{"compound": "TaSnS4", "space_group": "No. 12", "system": "two-dimensional structure, 1L nanosheet", "method": "rVV10", "DOS near EF (about ±0.2 eV) [states/eV per atom]": 0.425}
{"compound": "Ni4ZnAl", "space_group": "No. 12", "system": "(100) facet, thickness t = 11.5 Å", "method": "GAM", "DOS near EF (about ±0.2 eV) [states/eV per atom]": 0.879}